Compound, Functional, Interface energy [J/m²]
PdZn on Cd2SeTe(001), r2SCAN, 1.00